DFT results

Calculations on GeSe (space group C2/m) with optB86b-vdW yield a formation energy per atom of -0.24 eV atom⁻¹. Experimentally, GeSe (Pnma) has a formation enthalpy of -50.3 kJ/mol (298.15 K).
Calculations on In4Sn2Bi (space group I4/mmm) with DFT-r2SCAN yield a formation energy per atom of 0.10 eV atom⁻¹.
Calculations on ScWB4 (space group Pbam) with DFT-r2SCAN yield a formation energy per atom of -0.62 eV atom⁻¹.
With DFT-r2SCAN, we obtain for La3PdGa3Si2 (space group P-62m) a formation energy per atom of -0.85 eV atom⁻¹.
With r²SCAN+D4, we obtain for Sc2HfH6 (space group P-3m1) a formation energy per atom of -0.75 eV atom⁻¹.
Calculations on CrWO4 (space group Cmmm) with r²SCANh yield a formation energy per atom of -2.35 eV atom⁻¹.
Calculations on La3AlO5 (space group P4/mmm) with DFT-r2SCAN yield a formation energy per atom of -3.31 eV atom⁻¹.
Calculations on CaTi2O5 (space group Cmcm) with HSEsol yield a formation energy per atom of -3.33 eV atom⁻¹.
With DFT-r2SCAN, we obtain for Ta2WRe (space group P4/mmm) a formation energy per atom of -0.33 eV atom⁻¹.
With r²SCAN+rVV10, we obtain for ordered AlAs0.25P0.75 (space group P63mc) a formation energy per atom of -0.69 eV atom⁻¹.
Calculations on BiSnSbO6 (space group P312) with DFT-r2SCAN yield a formation energy per atom of -1.60 eV atom⁻¹.
Calculations on Pd2GeAs (space group Pmn21) with DFT-r2SCAN yield a formation energy per atom of -0.35 eV atom⁻¹.
Calculations on Fe7CoAl2Si6 (space group R-3m) with DFT-r2SCAN yield a formation energy per atom of -0.32 eV atom⁻¹.
Calculations on LiAl(CN2)2 (space group Pbcn) with B3LYP yield a formation energy per atom of -0.61 eV atom⁻¹.
Calculations on In2GeCl6 (space group Fm-3m) with r²SCAN+rVV10 yield a formation energy per atom of -1.06 eV atom⁻¹.
With DFT-r2SCAN, we obtain for BaFeN2 (space group C2/c) a formation energy per atom of -0.54 eV atom⁻¹.
With r²SCAN+U, we obtain for CaCu2O2 (space group I41/amd) a formation energy per atom of -1.63 eV atom⁻¹.
Calculations on KBaSb (space group F-43m) with DFT-r2SCAN yield a formation energy per atom of -0.98 eV atom⁻¹.
With DFT-PBEsol, we obtain for Zn2SiO4-I a formation energy per atom of -2.09 eV atom⁻¹. As measured, Zn2SiO4 (R-3) has a formation enthalpy of -1644 kJ/mol (willemite, 298 K).
With DFT-r2SCAN, we obtain for CoNi2Ga2Ge (space group Cmcm) a formation energy per atom of -0.29 eV atom⁻¹.
With DFT-r2SCAN, we obtain for ordered MoAlGe0.5Si0.5 (space group P4mm) a formation energy per atom of -0.24 eV atom⁻¹.
Calculations on V6CoGa (space group F4132) with DFT-r2SCAN yield a formation energy per atom of -0.18 eV atom⁻¹.
Calculations on K2CdSn (space group Cmcm) with DFT-r2SCAN yield a formation energy per atom of -0.29 eV atom⁻¹.
With r²SCANh, we obtain for ZnMo3Se4 (space group P1) a formation energy per atom of -0.63 eV atom⁻¹.